DFT results

Compound  Symmetry  Case  Method  Remark  Result
BeCdSe2  I-42d  -  PBEsol  without LO-TO splitting  maximum zone-center phonon frequency (no LO-TO splitting) 505 1/cm
rock-salt NpSe  -  -  r²SCAN  -  enthalpy of formation -1.64 eV atom⁻¹
monoclinic ordered SrMgSi0.5Sn0.5  P21/m, no. 11  -  r²SCAN+rVV10  -  cell volume per atom 27.7 Å3/atom
cubic LaYAuZn  F-43m, no. 216  neutral La antisite on the Au site, 32-atom supercell, referenced to the pure elements  PET-OMat-S (machine-learned potential)  -  E_f 2.50 eV